hybrid DFT (HSE06) run on La3Ga2Ge4 (001) surface in C2/m, 8.5 Å film (remark: doubtful: it includes the strain energy of another functional's geometry) finished: surface energy γ = 0.61 J/m2
DFT (PBEsol) run on Fe (elemental iron) in Fm-3m, substitutional lithium (LiFe), 1 in 27 (remark: doubtful) finished: length of lattice vector a = 3.433 Å, avg. dopant–NN distance (12 neighbors) = 2.480 Å, change in average atomic volume = 2.551 %
hybrid DFT (HSE06) run on Y3Pt4Ge4 in C2/m finished: density of electronic states g(E) within roughly 0.4 eV on either side of the Fermi level = 0.270 states/eV per atom
DFT (PBEsol) run on Cu5AuSn2 in Amm2 finished: ΔH_f = -0.03 eV/atom
optB88-vdW run on HfZr4Ti2N7 in R3m finished: density of electronic states g(E) within roughly 0.4 eV on either side of the Fermi level = 0.358 states/eV per atom
DFT (r2SCAN) run on YRh2NiB in P2/m, gallium on the boron site (GaB), 1 in 6 finished: density of electronic states g(E) within roughly 0.4 eV on either side of the Fermi level = 0.163 states/eV per atom
hybrid DFT (HSE06) run on Mg2SiO4 (dimagnesium silicate) in Cmc21, molybdenum on the silicon site (MoSi), 1 in 6 finished: length of lattice vector a = 2.807 Å, lattice parameter b = 9.452 Å, length of lattice vector c = 9.457 Å, avg. dopant–NN distance (6 neighbors) = 2.009 Å, change in average atomic volume = 3.677 %
DFT (r2SCAN) run on ordered NaTa0.5Nb0.5O3 in R3 finished: ΔH_f = -2.82 eV/atom